Simulation summary

| compound | system | theory | remark | result |
|---|---|---|---|---|
| hydroxylated monoclinic ZrO2(-111), with 4.5 bridging OH per nm² | reaction O-H* + RuO4 → O-RuO3(OH)*, 1.33 nm² cell, gas at 10 Pa | transition-state theory on HSE06-D3(BJ)//r2SCAN+rVV10 | r2SCAN+rVV10 missed its lab check on sticking probabilities; includes a rearrangement of the surface | Arrhenius activation energy for reaction from the adsorbed state (250 °C) 1.00 eV; log10[k(250 °C)/s⁻¹] for the adsorbed precursor state reacting 3.6; log10 of the forward turnover frequency in s⁻¹ at 250 °C, neglecting the reverse reaction 2.1 |
| tetragonal KNbO3(001) thin film (space group P4mm) with aluminum (001) top and bottom electrodes shorted together | 17 cation planes thick, ending in KO, fcc Al strained to fit the film, abrupt single-domain model | PBEsol on r2SCAN+rVV10 geometries | the same calculation in HSE06 missed its lab check; an electrode reconstructed; sensitive to the k-mesh; carriers spilled into the film in r2SCAN+rVV10, so barriers and fields reflect a pinned band edge, not the interface | electron barrier height for polarization directed away from the interface -0.21 eV; electron Schottky barrier height with polarization pointing toward the interface -0.45 eV; hole injection barrier at the electrode from which the polarization points away 1.75 eV; hole Schottky barrier height with polarization pointing toward the interface 1.98 eV |
| monoclinic (P21/c) HfO2 where Y and Si occupy 12.5% and 6.25% of the cation sites and compensating vacancies occupy 3.12% of the O sites | 0 GPa, Hf26Y4Si2O62 quasirandom supercell, single configuration | DFT (r2SCAN) | - | mean static dielectric constant at fixed strain 16.7; lowest principal static dielectric constant at constant strain 14.7; intermediate principal static dielectric constant at constant strain 17.1; highest principal component of the static clamped-strain permittivity 18.3 |
| nitrogen substituting for oxygen in amorphous indium gallium zinc oxide (In:Ga:Zn = 10:1:1) | charge state 0, N–In bond lengths 2.14, 2.15 and 2.18 Å | DFT (r2SCAN) | a learned potential made the glass | Bader charge q_Bader of that N -1.14 e |
| alpha-quartz SiO2 | complex of a substitutional germanium impurity at the silicon site and a substitutional carbon impurity at the oxygen site, charge -1, spin 1/2, about C1 symmetry, nucleus: O with 1 Si at 1.59 Å and 1 Ge at 1.78 Å, 3.01 Å from the atom with the most spin | hybrid DFT (HSE06) | - | ¹⁷O isotropic hyperfine coupling constant -15.2 MHz; anisotropic ¹⁷O hyperfine coupling constant b (A∥ = a + 2b) -3.13 MHz; ¹⁷O quadrupole coupling constant -5.72 MHz; ηQ 0.44; net unpaired spin inside the atomic Voronoi polyhedron 0.020 electrons; net s-electron spin within the atom's projector augmented-wave sphere 0.002 electrons |
| NiCl2/AlCl3/H2 thermal ALD of NiAl (dosed in that order) on Al/Ni-terminated NiAl(110) | doses: 10 Pa for 2 s then 100 Pa for 10 s then 100 Pa for 10 s, with 5 s purges | a mean-field microkinetic model on optB88-vdW//rev-vdW-DF2 (worse than guessing on published processes) | this model missed its lab check; growth from the precursor alone may be false; no growth of NiAl; that may be false, as this functional puts deposition too far uphill; not yet steady | net growth per cycle (GPC) of Al at 100 °C 0.00 atoms/nm²; net growth per cycle (GPC) of Ni at 100 °C 0.10 atoms/nm² |
| atomic F adsorbed on hydroxylated tetragonal SrTiO3(001), SrO-ended, with 3.3 OH that bridge two Sr and 3.3 lattice OH per nm² | coverage 0.83 per nm² | r2SCAN+rVV10 | the real surface's reconstruction is left out; the surface is metastable, as it has a lower form; a bond of the surface opens | deformation energy of the surface 2.66 eV; E_int between the deformed adsorbate and surface -5.71 eV; nonlocal vdW term of the adsorption energy -0.07 eV; zero-point energy change upon adsorption (ΔZPE) 0.04 eV; highest-frequency harmonic mode of the adsorbate 293 1/cm |
| gaseous WCl2(OH)⁺ | triplet, cation of: dichloro(hydroxo)tungsten | r2SCAN-D4//ωB97X-D3(BJ) | the singlet is spin-contaminated, so the true gap may differ much; a ground state's spin is unsure | triplet-to-singlet electronic energy change 0.04 eV |
| amorphous InGaZnO4 (cooled at 270 K/ps) | O atom (bonded to 1 In and 2 Zn; to 1 In, 1 Ga and 2 Zn without the defect; 2.59 Å from the defect) at an O vacancy holding one H (charge +1; as H on metal; the missing O was bonded to 2 In, 1 Ga and 1 Zn; nearest metals Ga at 1.8 Å, Zn at 2.2 Å, In at 2.6 Å, In at 2.8 Å and Ga at 3.3 Å) | DFT (r2SCAN) | not checked against measurements; a learned potential made the glass; without the cell's charged background, about 0.2 eV higher per unit of positive charge; with the core hole its sign may differ | O 1s binding energy shift in the initial-state approximation, relative to the O mean in the pristine film -0.24 eV; initial-state O 1s core-level shift (CLS) from the same atom's binding energy in the pristine structure -0.81 eV |
| SiClN(C(CH3)(NCH(CH3)2))(CH(CH3)2) adsorbed on Ni-terminated δ-Ni2Si(100) (axes b < a < c) | - | rev-vdW-DF2 | this method missed its lab check | formation energy w.r.t. CH4(g), NH3(g), SiH4(g), HCl(g) and H2(g) 3.04 eV |
| Cl/γ-TiAl(110) (Al termination) | - | rev-vdW-DF2 | this method missed its lab check on binding energies | ΔG of adsorption at 200 °C and a pressure of 10 Pa, harmonic adsorbate model -2.64 eV; ΔG of adsorption at 300 °C and a pressure of 10 Pa, harmonic adsorbate model -2.44 eV; ΔG of adsorption at 400 °C and a pressure of 10 Pa, harmonic adsorbate model -2.24 eV |
| 2×1 reconstruction of the clean Si(001) surface | reaction SiH2Cl2(g) → SiHCl2* + H* (dissociative adsorption; SiHCl2 goes to the C atom and H to the Si atom) at the two atoms of one dimer (bare Si and bare C), 2.36 nm² surface cell | transition-state theory on r2SCAN+rVV10 | this method missed its lab check on barriers | lg(k/s⁻¹), adsorbed state → TS, at 800 °C 10.7; lg(k/s⁻¹), adsorbed state → TS, at 1000 °C 10.9 |
| zero-bias junction of w-Zn0.67Mg0.33O(0001) with N-terminated TiN(111) on both sides | tFE = 8 cation layers, ordered alloy (minority-cation zigzag chains), B1-TiN strained to match the FE, single domain, abrupt electrode/FE interfaces | LDA on r2SCAN+rVV10 geometries | not checked against measurements; the electrode is strained by up to 6.1%; an electrode reconstructed; a band edge is near the Fermi level in r2SCAN+rVV10, so carriers may spill into the film | out-of-plane E-field in the film (negative if depolarizing) 3.7 MV/cm |
| interstitial hydrogen near the interface between amorphous HfO2 and the underlying amorphous InGa3Zn2O8 | site in a-HfO2 at 3.8 Å from interface no. 2, bound to 1 O in the +1 state and to 3 Hf in the -1 state | hybrid DFT (HSE06) | one site in one model; one charge is only metastable; this method missed its lab check; includes rebonding | vertical charge transition level above the VBM of amorphous InGa3Zn2O8 (charge 0 → +1) 0.81 eV; Franck-Condon shift in the final state of the 0 → +1 charge transition 4.72 eV; total mass-weighted displacement, +1/0 6.8 amu^½ Å |
| wurtzite Al0.67Sc0.33N doped with 4.17% Gd on the cation sites | 0 GPa, Al30Sc16Gd2N48 quasirandom supercell, single configuration | DFT (r2SCAN) | the same calculation in r2SCAN+rVV10 missed its lab check | ordinary component of the high-frequency dielectric tensor, E ⊥ c 5.11; ε∞ parallel to c 5.31 |
| AlBr2 adsorbed on Mo(111) | - | r2SCAN+rVV10//rev-vdW-DF2 | the same calculation in rev-vdW-DF2 missed its lab check; some starts fell apart, so it may be short-lived | formation energy (reference species: Al(s), HBr(g), H2(g)) -5.58 eV |